{"formula": "(11-20)-oriented rhombohedral Hg2 Se1 Te4 Zn3 surface", "sg": "R3m, #160", "case": "8.7 Å thick layer", "xc": "HISS", "remark": "doubtful: it includes the strain energy of another functional's geometry", "specific surface energy [J/m²]": 0.23}
{"formula": "CaLaNi4Ge2", "sg": "P-6m2", "case": "(11-20) surface, 10.2 Å film", "xc": "PBEsol", "specific surface energy [J/m²]": 1.46}
{"formula": "(100)-oriented tetragonal Mo1 V8 surface", "sg": "I4/mmm, #139", "case": "8.9 Å thick layer", "xc": "SevenNet-0 (machine-learned potential)", "specific surface energy [J/m²]": 3.00}
{"formula": "(100)-oriented tetragonal Hf2 Si1 surface", "sg": "I4/mcm, #140", "case": "6.5 Å thick layer", "xc": "PET-OMat-S (machine-learned potential)", "specific surface energy [J/m²]": 2.36}